Simulation summary

MnCo₂Pt (P4/mmm) by HSE06 -> theoretical band gap 0.00 eV
black P, uniaxially strained by -2.25% along [100], zero transverse strain by r2SCAN+D3(BJ) -> lowest optical phonon at the zone centre (negative if imaginary) 127.3 cm⁻¹
MgPt₂Ni (Cmmm), under +4.5% shear between [010] and [100] by PBEsol (remark: without LO-TO splitting) -> highest zone-center phonon 355 cm-1
CrMn2Ni (P4/mmm), +1.5% uniaxial strain along [100] by LDA (remark: doubtful) -> density of states within about 0.2 eV of the Fermi level 1.101 states/eV per atom, mean Fermi velocity 1.938 10⁵ m/s, spin polarisation near the Fermi level -16.31 %, largest spin moment on one atom 2.814 μB